Computed values

We ran LDA on SrZrO3 perovskite ((001) thin film, -1% in-plane biaxial strain, P21/m, pseudocubic setting with a ≤ b, single domain, clamped cell, 0 K) (remark: not checked against measurements) and found that its lowest principal static permittivity is 26.6, its middle principal static permittivity is 30.9 and its highest principal static permittivity is 33.5. When rutile TiO2 codoped with 1 Dy_Ti and 1 Ta_Ti per 8 f.u. (lowest-energy ordering found, stress-free Cm structure, ideal rutile setting with a ≤ b, clamped single-domain response at 0 K) is calculated with PBEsol (remark: the same calculation in r2SCAN+rVV10 missed its lab check; a very soft mode makes the permittivity uncertain along one axis; the cell is polar, so this may be a frozen ferroelectric's response; undoped rutile TiO2 comes out much too soft), the lowest principal static permittivity is 82.4, the middle principal static permittivity is 103 and the highest principal static permittivity is 397. We ran LDA on anatase TiO2 with 1 Hf for Ti in 8 formula units ((101) film at +2% biaxial strain, space group P1, the ideal anatase cell's axes, single domain at 0 K and fixed strain) (remark: the same calculation in r2SCAN+rVV10 missed its lab check; the cell is polar, so this may be a frozen ferroelectric's response) and found that its lowest principal static permittivity is 25.6, its middle principal static permittivity is 51.0 and its highest principal static permittivity is 318. When perovskite SrTiO3:Ba (1 Ba_Sr per 4 f.u.) ((001) film at 0% biaxial strain, space group Pm, pseudocubic axes a ≤ b, single domain at 0 K and fixed strain) is calculated with PBEsol (remark: the same calculation in r2SCAN+rVV10 missed its lab check; functionals disagree over twofold along one direction; for one orientation of the dopants; the cell is polar, so this may be a frozen ferroelectric's response; omits the quantum motion that keeps real SrTiO3 non-polar), the lowest principal static permittivity is 100, the middle principal static permittivity is 219 and the highest principal static permittivity is 243. We ran LDA on rutile-structured TiO2 ((110) film strained 25% of the way to the lattice of MoO2, space group Imma, the ideal rutile cell's axes a ≤ b, single domain at 0 K and fixed strain) (remark: the same calculation in r2SCAN+rVV10 missed its lab check; undoped rutile TiO2 comes out much too soft) and found that its lowest principal static permittivity is 124, its middle principal static permittivity is 197 and its highest principal static permittivity is 265. When rutile TiO2 codoped with 1 Lu_Ti and 1 Ta_Ti per 8 f.u. (lowest-energy ordering found, stress-free Cm structure, ideal rutile setting with a ≤ b, clamped single-domain response at 0 K) is calculated with r²SCAN+rVV10 with PBEsol's Born charges and ε∞ (remark: this method missed its lab check; a very soft mode makes the permittivity uncertain along one axis; functionals disagree over twofold along one direction; the cell is polar, so this may be a frozen ferroelectric's response; undoped rutile TiO2 comes out much too soft), the lowest principal static permittivity is 109, the middle principal static permittivity is 115 and the highest principal static permittivity is 387. When anatase (TiO2)_8 containing 1 substitutional Ce at Ti positions (stress-free, space group Cmm2, the ideal anatase cell's axes a ≤ b, single domain at 0 K and fixed strain) is calculated with LDA (remark: the same calculation in r2SCAN+rVV10 missed its lab check; a very soft mode makes the permittivity uncertain along one axis; functionals give different space groups; the cell is polar, so this may be a frozen ferroelectric's response), the lowest principal static permittivity is 24.5, the middle principal static permittivity is 70.3 and the highest principal static permittivity is 93.2. When perovskite-phase CaTiO3 with La occupying 3 of the Ca sites and Al occupying 3 of the Ti sites in 8 formula units (single-domain crystal at 0 K modeled by one zero-stress SQS, strain held fixed, space group P1, pseudocubic lattice constants a ≤ b ≤ c) is calculated with PBEsol (remark: the same calculation in r2SCAN+rVV10 missed its lab check; the perovskite cell's tilts and polarity may come from its cation order; the cell is polar, so this may be a frozen ferroelectric's response; r2SCAN+rVV10 overestimates undoped CaTiO3's permittivity), the lowest principal static permittivity is 45.4, the middle principal static permittivity is 70.2 and the highest principal static permittivity is 85.8.